Simulation summary

Ga4 P1 Sb3 [P-43m, cubic], +0.5% biaxial strain in the (001) plane / PBEsol / average volume per atom: 26.2 Å³/atom
ZB InP / LDA / conduction-band effective mass: 0.03 m0 [measured: electron mass 0.08 m_e (cubic)]
BiNbC2 [R3m] / LDA / conduction-band effective mass: 0.45 m0
Co1 Cr1 F7 Na2 [C2/m, monoclinic] / r2SCAN / maximum site-projected spin moment: 2.900 μB
Ge2 Pb1 Sn1 [R3m, rhombohedral], +1% uniaxial strain along [0001] / revPBE / DOS near EF (about ±0.2 eV): 0.116 states/eV per atom
Al2 N1 P1 [R3m, rhombohedral] / PET-OMat-S (machine-learned potential) / elastic modulus C44: 55.21 GPa
Ge1 Si1 [R3m, rhombohedral], +1.6% biaxial strain in the (0001) plane / PBEsol (remark: doubtful: the gap is so narrow that the bands may be crossed or inverted) / calculated minimum direct band gap: 0.329 eV
M'-YTaO4 [P2/c], at 5 GPa / MS2 / direction-averaged hole mass mh (harmonic mean): 1.888 m0
Al1 B2 In1 N4 [P3m1, trigonal] / PBE0@PBE / calculated band gap: 2.78 eV
Nb3TiO8 [Cmmm] / SevenNet-0 (machine-learned potential) / modulus of rigidity (Hill average): 69.55 GPa / E_VRH: 188.9 GPa / ν_VRH: 0.358 / longitudinal sound velocity vl (polycrystalline): 7.711 km s⁻¹ / aggregate shear-wave velocity VS: 3.627 km s⁻¹ / Debye characteristic temperature from elastic data: 532.4 K
Ba3 Hf1 O9 Ti2 [P4/mmm, tetragonal] / PBE / E_form: -3.21 eV per atom
Al2 N4 Zn1 Zr1 [Pm, monoclinic], at 9 GPa / GLLB-SC / conduction-band effective mass: 0.39 m0
Fe1 La2 S6 Zr1 [Fm-3m, cubic], on the lattice of La2FeTiS6 / PBEsol / average distance from each atom to its closest neighbor: 2.384 angstrom / mean bond length between the Zr site and its 6 nearest neighbours: 2.395 angstrom
Bi1 Ca6 N2 Pb1 [Fm-3m, cubic] / r2SCAN / average volume per atom: 23.4 Å³/atom
As1 Na3 Se3 [P213, cubic], +2.4% biaxial strain in the (001) plane, other dimensions held / PBEsol (remark: doubtful: the k-points may have missed a band edge, or a crossing of bands) / conduction-band effective mass: 2.43 m0
HfZr3TiN5 [Cm], +2.4% uniaxial strain along [001] / PBEsol / average volume per atom: 11.4 Å³/atom
bcc Fe [Im-3m, cubic] / r2SCAN / magnetic moment per atom: 2.61 Bohr magnetons per atom [measured: saturation moment per atom 2.22 μB (from saturation magnetisation)]
AlBN2 [C2/m] / PET-OMAD-S (machine-learned potential) (remark: doubtful: it includes the strain energy of another functional's geometry) / E_form: -0.87 eV per atom
As1 Fe1 Mn1 [P4/nmm, tetragonal] / LDA / DOS near EF (about ±0.4 eV): 0.899 states/eV per atom / maximum site-projected spin moment: 2.826 μB [measured: ordered moment 3.6 μB (Cu2Sb type, for Mn, M(II) site, mainly Mn)]
Ni1 Pt1 Ru2 [Pmmm, orthorhombic] / PET-OMat-S (machine-learned potential) / E_form: 0.11 eV per atom
Ge1 N4 Si2 [Cc, monoclinic], +1% biaxial strain in the (010) plane / GFN1-xTB (tight binding) / average volume per atom: 11.0 Å³/atom
PbCaSn2O6 [P4/mmm] / MACE-MPA-0 (machine-learned potential) / average volume per atom: 13.7 Å³/atom
Nb1 Si4 Ti2 V1 [Pmm2, orthorhombic] / MS2 (remark: doubtful: it includes the strain energy of another functional's geometry) / E_form: -0.34 eV per atom
W2CuPt [Pmm2] / WC / DOS near EF (about ±0.2 eV): 0.536 states/eV per atom / average vF: 4.038 10⁵ m/s
Al4 S1 Se3 [P3m1, trigonal], -0.5% biaxial strain in the (0001) plane / PET-OMAD-S+D3(BJ) (machine-learned potential) / average volume per atom: 22.4 Å³/atom
Ge1 Mg1 N2 [R3m, rhombohedral] / PBEsol / unit-cell edge length a: 3.200 angstrom / lattice parameter c: 16.20 angstrom / mass per unit volume: 4.334 g cm⁻³ / average distance from each atom to its closest neighbor: 1.876 angstrom [measured: Ge1 Mg1 N2 (Pna21): density 4.41 g/cm³ (X-ray density, X-ray powder diffraction)]
Ni3 Pd1 [R-3m, rhombohedral] / PBEsol / average volume per atom: 11.6 Å³/atom
As1 Ca3 Sb1 [Pmm2, orthorhombic], +2% biaxial strain in the (001) plane / PBE / energy relative to the unstrained structure: 5.389 meV atom⁻¹ / average in-plane normal stress (+ tensile, − compressive): 1.189 GPa
Hg2CuTi-type Ti2CoSi, +2% biaxial strain in the (001) plane / MACE-MPA-0 (machine-learned potential) / average volume per atom: 13.7 Å³/atom
Mg1 O3 Zn2 [Cmc21, orthorhombic], -3% biaxial strain in the (001) plane / PBE+D3(BJ) (remark: doubtful) / direction-averaged hole mass mh (harmonic mean): 0.780 m0
Hf1 Sn2 Te8 Zr1, ultrathin sheet, +1.5% biaxial strain in its plane / PBEsol / work function φ: 5.09 eV
Fe2 O5 Y2 [Pbam, orthorhombic] / PBE+U / calculated band gap on the k-point mesh, which may exceed the true gap (0 if below 0.1 eV): 2.04 eV